Simulation summary

We ran HSE06 on a neutral Zr-on-Co antisite in cubic MgZrCo4 in No. 216 (24-atom cell) and found that its density of states within about 0.4 eV of the Fermi energy is 0.359 states/eV per atom, its spin polarization ratio near the Fermi energy is -5.78 %, its net spin magnetic moment per cell is 20.15 Bohr magnetons and its largest on-site spin moment is 1.867 Bohr magnetons.
When hP16-WB3 in P63/mmc is calculated with r2SCAN+SOC, the density of states within about 0.4 eV of the Fermi energy is 0.085 states/eV per atom.
When monoclinic Nb11AsTe4 in No. 8 is calculated with r2SCAN, the density of states within about 0.4 eV of the Fermi energy is 0.555 states/eV per atom.
When a neutral Mg-on-Co antisite in tetragonal MgCoNi2C in No. 123 (30-atom cell) is calculated with r2SCAN, the density of states within about 0.4 eV of the Fermi energy is 0.586 states/eV per atom.
When tetragonal Lu2Sc4Al2N in No. 139 is calculated with r2SCAN+SOC, the density of states within about 0.4 eV of the Fermi energy is 0.816 states/eV per atom and the ΔE_mix vs. Fm-3m Sc6Al2N and Fm-3m Lu6Al2N is 4.136 meV/atom.
When a neutral vacant Sn site (next to 4 Ge) in monoclinic SnGe4Si in No. 6 (24-atom cell) is calculated with HSE06, the density of states within about 0.4 eV of the Fermi energy is 0.119 states/eV per atom.
When rhombohedral SrMg2Pt in No. 160 is calculated with r2SCAN, the density of states within about 0.4 eV of the Fermi energy is 0.523 states/eV per atom.
When a substitutional Sn impurity at the Al site in orthorhombic YPd5Al2 in No. 69 (1 in 8) is calculated with r2SCAN+rVV10, the density of states within about 0.4 eV of the Fermi energy is 0.247 states/eV per atom.
When V substituting for W (site 2 of 2) in W2Ru3Co3 in P-6m2 (1 in 6) is calculated with PBEsol, the density of states within about 0.4 eV of the Fermi energy is 1.024 states/eV per atom.
When monoclinic WAs2 in No. 12 is calculated with mBEEF, the density of states within about 0.4 eV of the Fermi energy is 0.385 states/eV per atom.
We ran PBEsol on neutral O in an interstitial position in trigonal AuCu2Sn3 in No. 164 (36-atom cell) and found that its density of states within about 0.4 eV of the Fermi energy is 0.341 states/eV per atom.
When orthorhombic Pd4Ag3AuZn2 in No. 38 is calculated with PBEsol, the density of states within about 0.4 eV of the Fermi energy is 0.271 states/eV per atom, the G_Hill is 49.34 GPa, the Hill Young's modulus EH is 133.8 GPa, the largest normal-mode wavenumber at the simulation cell's Brillouin-zone center is 228.4 cm-1, the ΔE_mix vs. I4/mmm Pd2Au2Zn and I4/mmm Pd2Ag2Zn is -10.29 meV/atom and the Hill-averaged Poisson ratio is 0.356.
When rhombohedral Hf2WCr3 in No. 166 is calculated with PBEsol, the density of states within about 0.4 eV of the Fermi energy is 0.660 states/eV per atom, the G_Hill is 79.56 GPa, the Hill Young's modulus EH is 212.2 GPa, the elastic modulus C11 is 313.8 GPa, the elastic modulus C12 is 157.0 GPa and the elastic modulus C13 is 157.7 GPa.
When a substitutional Pd impurity at the Ni site in hexagonal SrNi2Al9 in No. 191 (1 in 12) is calculated with PBEsol, the density of states within about 0.4 eV of the Fermi energy is 0.351 states/eV per atom.
When a neutral Nb-on-Ta antisite in monoclinic Ta2Nb4Si5 in No. 15 (44-atom cell) is calculated with SOGGA, the density of states within about 0.4 eV of the Fermi energy is 0.512 states/eV per atom.
We ran r2SCAN on cubic Mo12Rh3Pb in No. 202 and found that its density of states within about 0.4 eV of the Fermi energy is 0.905 states/eV per atom and its ΔE_mix vs. Pm-3n Mo3Rh and Pm-3n Mo3Pb is 1.505 meV/atom.
When a neutral vacant Au site in monoclinic Au2Ag3 in No. 12 (30-atom cell) is calculated with HSE06, the density of states within about 0.4 eV of the Fermi energy is 0.217 states/eV per atom.
We ran GAM on tetragonal SrYSb in No. 139 and found that its density of states within about 0.4 eV of the Fermi energy is 1.008 states/eV per atom, its G_Hill is 20.45 GPa, its Hill Young's modulus EH is 51.19 GPa, its elastic modulus C11 is 55.86 GPa, its elastic modulus C12 is 25.98 GPa and its elastic modulus C13 is 21.48 GPa.
When a neutral vacant Sn site in cubic Rh6SnSb in No. 225 (32-atom cell) is calculated with optB88-vdW, the density of states within about 0.4 eV of the Fermi energy is 1.078 states/eV per atom.
When hexagonal Ag2Al in No. 189 is calculated with PBEsol, the density of states within about 0.4 eV of the Fermi energy is 0.262 states/eV per atom.
When Al substituting for Zn (site 1 of 3) in Sr2Pd3CuZn4 in P-4m2 (25% Al) is calculated with PBEsol, the density of states within about 0.4 eV of the Fermi energy is 0.426 states/eV per atom.
We ran PBEsol on a neutral Ti vacancy (next to 6 C) in Ti4C3O in R-3m (32-atom cell) and found that its density of states within about 0.4 eV of the Fermi energy is 0.224 states/eV per atom.
When trigonal TaSn3Se8 in No. 164 is calculated with HLE17, the density of states within about 0.4 eV of the Fermi energy is 0.234 states/eV per atom.
When a neutral vacant Zn site (site 4 of 4) in trigonal ordered Sr0.25Ca0.75Zn2 in No. 156 (36-atom cell) is calculated with LDA, the density of states within about 0.4 eV of the Fermi energy is 0.493 states/eV per atom.